## NpCl4 [I41/amd]
time-dependent LDA results
position of the main maximum of −Im(1/ε) in TD-DFT: 22.1 eV